Computed values

hydroxylated (0001) slab of hexagonal La2O3 (OH coverage: 10.0 nm⁻²), N atom (in C6H16HfN2; bonded to 2 C and Hf; one of 2 alike) of the adsorbed product of the step O-H* + O-Hf(NEtMe)3* → (O)2Hf(NEtMe)2* + HNEtMe (earlier: Hf(NEtMe)4 binds at O-H and loses NEtMe as HNEtMe), at a coverage of 0.83/nm² | PBEsol ΔSCF on r²SCAN+rVV10 geometries (remark: not checked against measurements; one of several forms of this termination; the surface is metastable, as it has a lower form; the product may have lower forms; a little less sure, as it converged slowly) | binding-energy offset of the N 1s photoemission line from that of N bonded to one Hf and 2 C in Hf(NMeEt)4 gas -1.85 eV